DFT results

We ran r²SCAN on a substitutional silver impurity at the iridium site in Bi2IrMg6 in #157 (1 in 6) and found that its a is 7.927 Å, its length of lattice vector c is 3.804 Å, its average bond length at the dopant site (9 nearest neighbors) is 2.794 Å and its lattice volume change on a per-atom basis is 0.678 %. We ran r²SCAN on NiCo3B4 in #6 and found that its theoretical density is 7.561 g/cm3, its mean nearest-neighbour (NN) spacing is 1.941 Å, its a is 3.868 Å, its b is 2.990 Å, its length of lattice vector c is 5.293 Å and its β angle of the conventional unit cell is 90.56 deg. We ran HSE06 on the (100) facet of MoV2O6 in #136 (4.7 Å film) and found that its calculated smallest direct gap is 0.826 eV. When the (11-20) surface of Hf2NiCu3Al2 in P3m1 (4.1 Å film) is calculated with vdW-DF, the D(E) averaged from about 0.2 eV below to about 0.2 eV above E_F is 0.710 states/eV per atom. We ran HSE06 on In2AuYb in #63 and found that its formation enthalpy is -0.57 eV atom⁻¹. When the (100) facet of Zn2Pd5Si in #55 (10.7 Å film) is calculated with r²SCAN, the D(E) averaged from about 0.2 eV below to about 0.2 eV above E_F is 0.288 states/eV per atom. We ran HSE06 on a neutral hydrogen interstitial in InY4Se3 in #139 (32-atom cell) and found that its D(E) averaged from about 0.4 eV below to about 0.4 eV above E_F is 0.248 states/eV per atom. When NiBaO2 in #152 is calculated with r2SCAN+rVV10, the calculated band-gap energy is 0.81 eV.